DFT results

Compound, Symmetry, System, Method, Remark, top zone-centre optical mode [cm-1]
ordered InP0.5Sb0.5, "P-4m2, No. 115", -, DFT (r2SCAN), without LO-TO splitting, 279
AgInAsCl, "P3m1, No. 156", -1% (0001) biaxial strain, DFT (LDA), without LO-TO splitting, 249
cobalt(II) telluride, "P63/mmc, No. 194", -1.5% (0001) biaxial strain, DFT-PBE, without LO-TO splitting, 216
GaInPSb, "R3m, No. 160", "+1.6% uniaxial deformation along [0001], cell otherwise fixed", PET-MAD-S 1.6 (machine-learned potential), without LO-TO splitting, 319